Calculated properties

## gas-phase reaction SiMe2(NMe2)2 + H2O → SiMe(NMe2)2(OH) + CH4
transition-state theory on PBE0-D3(BJ) results
remark: not checked against measurements; the barrier from the reactants' complex may be much higher
log10 k_eff (s⁻¹) per molecule at 100 Pa co-reactant pressure and 200 °C: -18.8
log10 k_eff (s⁻¹) per molecule at 100 Pa co-reactant pressure and 300 °C: -15.2
log10 k_eff (s⁻¹) per molecule at 100 Pa co-reactant pressure and 400 °C: -12.7

## gas-phase reaction TaEt5 + H2O → TaEt4(OH) + C2H6
transition-state theory on CCSD(T)//PBE0-D3(BJ) results
remark: not checked against measurements; the barrier from the reactants' complex may be much higher
log10 k_eff (s⁻¹) per molecule at 100 Pa co-reactant pressure and 200 °C: 0.0
log10 k_eff (s⁻¹) per molecule at 100 Pa co-reactant pressure and 300 °C: 0.4
log10 k_eff (s⁻¹) per molecule at 100 Pa co-reactant pressure and 400 °C: 0.7

## gas-phase reaction TaMe5 + HF → TaMe4F + CH4
transition-state theory on CCSD(T)//PBE0-D3(BJ) results
remark: not checked against measurements; the reactants first form a complex; the barrier from the reactants' complex may be much higher
log10 k_eff (s⁻¹) per molecule at 100 Pa co-reactant pressure and 200 °C: 3.1
log10 k_eff (s⁻¹) per molecule at 100 Pa co-reactant pressure and 300 °C: 3.0
log10 k_eff (s⁻¹) per molecule at 100 Pa co-reactant pressure and 400 °C: 3.0

## gas-phase reaction MoCl5 + SiH4 → MoHCl4 + SiH3Cl
transition-state theory on ωB97M-V//PBE0-D3(BJ) results
remark: not checked against measurements
log10 k_eff (s⁻¹) per molecule at 100 Pa co-reactant pressure and 200 °C: -3.2
log10 k_eff (s⁻¹) per molecule at 100 Pa co-reactant pressure and 300 °C: -2.1
log10 k_eff (s⁻¹) per molecule at 100 Pa co-reactant pressure and 400 °C: -1.4

## gas-phase reaction ZnH2 + HF → ZnHF + H2
transition-state theory on ωB97M-V//PBE0-D3(BJ) results
remark: not checked against measurements; the barrier from the reactants' complex may be much higher
log10 k_eff (s⁻¹) per molecule at 100 Pa co-reactant pressure and 200 °C: 0.6
log10 k_eff (s⁻¹) per molecule at 100 Pa co-reactant pressure and 300 °C: 1.3
log10 k_eff (s⁻¹) per molecule at 100 Pa co-reactant pressure and 400 °C: 1.7

## gas-phase reaction Ti(NEt2)4 + H2S → Ti(NEt2)3(SH) + HNEt2
transition-state theory on PBE0-D3(BJ) results
remark: not checked against measurements; the barrier from the reactants' complex may be much higher
log10 k_eff (s⁻¹) per molecule at 100 Pa co-reactant pressure and 200 °C: 2.1
log10 k_eff (s⁻¹) per molecule at 100 Pa co-reactant pressure and 300 °C: 2.1
log10 k_eff (s⁻¹) per molecule at 100 Pa co-reactant pressure and 400 °C: 2.0

## gas-phase reaction Zn(OtBu)2 + HF → ZnF(OtBu) + tBuOH
transition-state theory on CCSD(T)//PBE0-D3(BJ) results
remark: not checked against measurements; the saddle lies below the separated products; the reactants first form a complex; the barrier from the reactants' complex may be much higher
log10 k_eff (s⁻¹) per molecule at 100 Pa co-reactant pressure and 300 °C: 6.9
log10 k_eff (s⁻¹) per molecule at 100 Pa co-reactant pressure and 400 °C: 6.2

## gas-phase reaction MoCl6 + NH3 → MoCl5(NH2) + HCl
transition-state theory on ωB97M-V//PBE0-D3(BJ) results
remark: not checked against measurements; the barrier from the reactants' complex may be much higher
log10 k_eff (s⁻¹) per molecule at 100 Pa co-reactant pressure and 200 °C: -2.2
log10 k_eff (s⁻¹) per molecule at 100 Pa co-reactant pressure and 300 °C: -1.2
log10 k_eff (s⁻¹) per molecule at 100 Pa co-reactant pressure and 400 °C: -0.4

## gas-phase reaction Ru(MeCp)(dmpd) + NH3 → Ru(MeCp)(NH2) + Hdmpd, dmpd: 2,4-dimethylpentadienyl
transition-state theory on ωB97M(2)//PBE0-D3(BJ) results
remark: not checked against measurements; the saddle lies below the separated products; the barrier from the reactants' complex may be much higher
log10 k_eff (s⁻¹) per molecule at 100 Pa co-reactant pressure and 200 °C: -16.4
log10 k_eff (s⁻¹) per molecule at 100 Pa co-reactant pressure and 300 °C: -11.8
log10 k_eff (s⁻¹) per molecule at 100 Pa co-reactant pressure and 400 °C: -8.5

## the gas-phase reaction SiH2(NHtBu)2 + HF → SiH2F(NHtBu) + tBuNH2
transition-state theory on PBE0-D3(BJ) results
remark: not checked against measurements; the barrier from the reactants' complex may be much higher
log10 k_eff (s⁻¹) per molecule at 100 Pa co-reactant pressure and 200 °C: 2.3
log10 k_eff (s⁻¹) per molecule at 100 Pa co-reactant pressure and 300 °C: 2.2
log10 k_eff (s⁻¹) per molecule at 100 Pa co-reactant pressure and 400 °C: 2.2

## gas-phase reaction Sb(OMe)3 + H2O → Sb(OH)(OMe)2 + MeOH
transition-state theory on r2SCAN-D4//PBE0-D3(BJ) results
remark: not checked against measurements; the barrier from the reactants' complex may be much higher
log10 k_eff (s⁻¹) per molecule at 100 Pa co-reactant pressure and 200 °C: -0.8
log10 k_eff (s⁻¹) per molecule at 100 Pa co-reactant pressure and 300 °C: -0.3
log10 k_eff (s⁻¹) per molecule at 100 Pa co-reactant pressure and 400 °C: 0.0

## gas-phase reaction Sn(OMe)4 + NH3 → Sn(NH2)(OMe)3 + MeOH
transition-state theory on CCSD(T)//PBE0-D3(BJ) results
remark: not checked against measurements; the saddle lies below the separated products; the reactants first form a complex; the barrier from the reactants' complex may be much higher
log10 k_eff (s⁻¹) per molecule at 100 Pa co-reactant pressure and 200 °C: 1.3
log10 k_eff (s⁻¹) per molecule at 100 Pa co-reactant pressure and 300 °C: 1.4
log10 k_eff (s⁻¹) per molecule at 100 Pa co-reactant pressure and 400 °C: 1.6

## gas-phase reaction SiMe3(NHSiMe3) + NH3 → SiMe2(NH2)(NHSiMe3) + CH4
transition-state theory on PBE0-D3(BJ) results
remark: not checked against measurements; the barrier from the reactants' complex may be much higher
log10 k_eff (s⁻¹) per molecule at 100 Pa co-reactant pressure and 200 °C: -19.6
log10 k_eff (s⁻¹) per molecule at 100 Pa co-reactant pressure and 300 °C: -15.8
log10 k_eff (s⁻¹) per molecule at 100 Pa co-reactant pressure and 400 °C: -13.1

## gas-phase reaction Fe(dmap)2 + H2O → Fe(OH)(dmap) + Hdmap, dmap: 1-dimethylamino-2-propoxo
transition-state theory on r2SCAN-D4//PBE0-D3(BJ) results
remark: not checked against measurements; the saddle lies below the separated products; a ground state's spin is unsure; the reactants first form a complex; the barrier from the reactants' complex may be much higher
log10 k_eff (s⁻¹) per molecule at 100 Pa co-reactant pressure and 200 °C: 3.8
log10 k_eff (s⁻¹) per molecule at 100 Pa co-reactant pressure and 300 °C: 4.3
log10 k_eff (s⁻¹) per molecule at 100 Pa co-reactant pressure and 400 °C: 4.0

## the gas-phase reaction Cr(acac)3 + H2O → Cr(OH)(acac)2 + Hacac, acac: acetylacetonato
transition-state theory on ωB97M-V//PBE0-D3(BJ) results
remark: not checked against measurements; the saddle lies below the separated products; the barrier from the reactants' complex may be much higher
log10 k_eff (s⁻¹) per molecule at 100 Pa co-reactant pressure and 200 °C: -7.4
log10 k_eff (s⁻¹) per molecule at 100 Pa co-reactant pressure and 300 °C: -5.5
log10 k_eff (s⁻¹) per molecule at 100 Pa co-reactant pressure and 400 °C: -4.2

## gas-phase reaction Zn(iPr)2 + NH3 → Zn(iPr)(NH2) + C3H8
transition-state theory on PBE0-D3(BJ) results
remark: not checked against measurements; the barrier from the reactants' complex may be much higher
log10 k_eff (s⁻¹) per molecule at 100 Pa co-reactant pressure and 200 °C: -8.7
log10 k_eff (s⁻¹) per molecule at 100 Pa co-reactant pressure and 300 °C: -6.7
log10 k_eff (s⁻¹) per molecule at 100 Pa co-reactant pressure and 400 °C: -5.3

## gas-phase reaction RhCl(CO)2 + H2 → RhH(CO)2 + HCl
transition-state theory on r2SCAN-D4//PBE0-D3(BJ) results
remark: not checked against measurements; the saddle lies below the separated products; a lower saddle may have been missed; oxidative addition wasn't searched
log10 k_eff (s⁻¹) per molecule at 100 Pa co-reactant pressure and 200 °C: -1.5
log10 k_eff (s⁻¹) per molecule at 100 Pa co-reactant pressure and 300 °C: 0.2
log10 k_eff (s⁻¹) per molecule at 100 Pa co-reactant pressure and 400 °C: 1.4

## gas-phase reaction Bi(NMe2)3 + H2O → Bi(NMe2)2(OH) + HNMe2
transition-state theory on ωB97M-V//PBE0-D3(BJ) results
remark: not checked against measurements; the barrier from the reactants' complex may be much higher
log10 k_eff (s⁻¹) per molecule at 100 Pa co-reactant pressure and 200 °C: 2.2
log10 k_eff (s⁻¹) per molecule at 100 Pa co-reactant pressure and 300 °C: 2.3
log10 k_eff (s⁻¹) per molecule at 100 Pa co-reactant pressure and 400 °C: 2.4

## gas-phase reaction Mo(NtBu)2(StBu)2 + NH3 → Mo(NtBu)2(NH2)(StBu) + tBuSH
transition-state theory on ωB97M-V//PBE0-D3(BJ) results
remark: not checked against measurements; the barrier from the reactants' complex may be much higher
log10 k_eff (s⁻¹) per molecule at 100 Pa co-reactant pressure and 200 °C: -7.5
log10 k_eff (s⁻¹) per molecule at 100 Pa co-reactant pressure and 300 °C: -5.8
log10 k_eff (s⁻¹) per molecule at 100 Pa co-reactant pressure and 400 °C: -4.5

## gas-phase reaction Zr(OEt)4 + H2S → Zr(OEt)3(SH) + EtOH
transition-state theory on ωB97M-V//PBE0-D3(BJ) results
remark: not checked against measurements; the saddle lies below the separated products; the barrier from the reactants' complex may be much higher
log10 k_eff (s⁻¹) per molecule at 100 Pa co-reactant pressure and 200 °C: 0.4
log10 k_eff (s⁻¹) per molecule at 100 Pa co-reactant pressure and 300 °C: 0.7
log10 k_eff (s⁻¹) per molecule at 100 Pa co-reactant pressure and 400 °C: 0.9

## gas-phase reaction SnI4 + NH3 → SnI3(NH2) + HI
transition-state theory on ωB97M(2)//ωB97M-V results
remark: not checked against measurements; the saddle lies below the separated products; the barrier from the reactants' complex may be much higher
log10 k_eff (s⁻¹) per molecule at 100 Pa co-reactant pressure and 200 °C: -6.3
log10 k_eff (s⁻¹) per molecule at 100 Pa co-reactant pressure and 300 °C: -4.6
log10 k_eff (s⁻¹) per molecule at 100 Pa co-reactant pressure and 400 °C: -3.4

## gas-phase reaction GaEt3 + H2O → GaEt2(OH) + C2H6
transition-state theory on r2SCAN-D4//PBE0-D3(BJ) results
remark: not checked against measurements; the barrier from the reactants' complex may be much higher
log10 k_eff (s⁻¹) per molecule at 100 Pa co-reactant pressure and 200 °C: -0.5
log10 k_eff (s⁻¹) per molecule at 100 Pa co-reactant pressure and 300 °C: 0.0
log10 k_eff (s⁻¹) per molecule at 100 Pa co-reactant pressure and 400 °C: 0.4

## the gas-phase reaction Zr(MeCp)2Me(OMe) + HF → Zr(MeCp)MeF(OMe) + MeCpH
transition-state theory on CCSD(T)//PBE0-D3(BJ) results
remark: not checked against measurements; the barrier from the reactants' complex may be much higher
log10 k_eff (s⁻¹) per molecule at 100 Pa co-reactant pressure and 200 °C: -4.4
log10 k_eff (s⁻¹) per molecule at 100 Pa co-reactant pressure and 300 °C: -3.2
log10 k_eff (s⁻¹) per molecule at 100 Pa co-reactant pressure and 400 °C: -2.4

## gas-phase reaction Sn(OiPr)4 + HF → SnF(OiPr)3 + iPrOH
transition-state theory on ωB97M(2)//PBE0-D3(BJ) results
remark: not checked against measurements; the saddle lies below the separated products; the reactants first form a complex; the barrier from the reactants' complex may be much higher
log10 k_eff (s⁻¹) per molecule at 100 Pa co-reactant pressure and 200 °C: 6.0
log10 k_eff (s⁻¹) per molecule at 100 Pa co-reactant pressure and 300 °C: 5.5
log10 k_eff (s⁻¹) per molecule at 100 Pa co-reactant pressure and 400 °C: 5.1